According to PBEsol, V2CO (R-3m) (+2% biaxial strain in the (0001) plane) has a lattice constant a of 2.992 Å, a lattice constant c of 14.38 Å, a density of 5.805 g/cm³, a mean distance to the nearest neighbour of 2.056 Å, a shortest distance from C to its first shell of neighbours of 2.004 Å and a longest distance from C to its first shell of neighbours of 2.004 Å.
At the PBEsol level, As2O5 (Fdd2) (+1.2% biaxial strain in the (100) plane) shows a lattice constant a of 8.538 Å, a lattice constant b of 17.96 Å, a lattice constant c of 5.734 Å, a density of 3.473 g/cm³, a mean distance to the nearest neighbour of 1.684 Å and a shortest distance from As to its first shell of neighbours of 1.624 Å. Experiment gives unstrained As2O5 (phase not stated) a density of 4.32 g/cm³ (described as amorphous powder).